First-principles data

Ca4Bi6O13 (Pm), substitutional barium impurity at the calcium site, substitution level 1/8 by DFT-HSE06 -> a-axis length 7.258 angstrom, unit cell dimension b 17.71 angstrom, lattice parameter c 6.018 angstrom, average distance from the impurity site to the 7 nearest atoms 2.673 angstrom, change in cell volume per atom 2.671 %
K2Ag2TiSe4 (C222), neutral Ti-on-Ag antisite (site 2 of 2), 36-atom cell, from the pure elements by SOGGA (remark: doubtful: it includes the strain energy of another functional's geometry) -> defect formation enthalpy ΔHf -0.37 eV
Ba2IrO4 (I4/mmm), C substituting for O (next to 1 Ir), 1 in 20 by GAM -> average DOS within approximately ±0.4 eV of the Fermi level 0.486 states/eV per atom
Sc4NiCu2Ga (R-3m), neutral antisite nickel on the gallium sublattice, cell size N_atoms = 32 by AM05 -> average DOS within approximately ±0.4 eV of the Fermi level 0.751 states/eV per atom
B11 TiAu, substitutional platinum impurity at the titanium site, substitution level 1/16 by BEEF-vdW -> average DOS within approximately ±0.4 eV of the Fermi level 0.722 states/eV per atom
FePt3 (I4/mmm), neutral iron monovacancy, Fe-rich limit, 32-atom supercell by DFT-PBEsol -> defect formation enthalpy ΔHf 1.80 eV
Ga5N2P2As (Imm2) by DFT-PBEsol (remark: without LO-TO splitting) -> ω_max(Γ) 496 cm-1
Zr6PdIn (I4/mmm), (100) surface, 8.8 Å film by DFT-r2SCAN -> work function 3.78 eV
Ti8Al2CN3O2 (Cm) by MACE-MPA-0 (machine-learned potential) -> transverse elastic wave velocity in the polycrystal 4.210 km/s, Debye temperature from elastic constants 618.1 K
Cd3Zn2Te5 (I-4m2) by DFT-r2SCAN -> a-axis length 4.495 angstrom, lattice parameter c 32.13 angstrom
IrNiGe2 (Pmc2_1), neutral germanium monovacancy (next to 2 Ge, 4 Ir and 2 Ni), cell size N_atoms = 32 by DFT-PBEsol -> average DOS within approximately ±0.4 eV of the Fermi level 0.398 states/eV per atom
In2PSb (P-3m1), neutral In-on-P antisite (site 2 of 2), 36-atom cell, from the pure elements by DFT-r2SCAN (remark: doubtful) -> defect formation enthalpy ΔHf 0.71 eV